At the DD-r²SCAN level, the vacancy-H pair (v_Si–Hᵢ) in α-quartz SiO₂ (space group P3₂21, no. 154) (net spin 1 μB at charge -2 and 0 μB at charge -3, in a metastable form at charge -2) (remark: one charge is never the lowest (negative U); an unsure charge correction) shows a mass-weighted displacement ΔQ between the charge states (-2/-3) of 2.44 amu^½ Å and a largest displacement of an atom between the charge states (-2/-3) of 0.26 Å.
According to DFT (PBEsol), a 2-atom Zn cluster on bare β-Mo2N(001) (lowest flat-lying form) has a shortest Zn-Zn distance within the cluster of 2.72 Å, a shortest distance to a surface N atom of 2.09 Å, a net Bader charge on the cluster of -0.06 e, a net Hirshfeld spin moment on the cluster of 0.0 μB and an adhesion energy against the free cluster frozen in this shape (positive if bound) of 2.92 eV.